{"formula": "Cu3Au-type NbIr3", "case": "Sb at the Ir position (Sb_{Ir}), on 1 of 24 sublattice sites", "xc": "r2SCAN", "density of states within about 0.4 eV of the Fermi level [states/eV per atom]": 0.377}
{"formula": "CrMnAl", "sg": "I4mm", "xc": "r2SCAN", "density of states within about 0.4 eV of the Fermi level [states/eV per atom]": 0.589}
{"formula": "NiAg2Ir4", "sg": "Cm", "xc": "PBEsol", "density of states within about 0.4 eV of the Fermi level [states/eV per atom]": 1.163}
{"formula": "WTi2VC4", "sg": "#166", "xc": "r2SCAN", "density of states within about 0.4 eV of the Fermi level [states/eV per atom]": 0.358}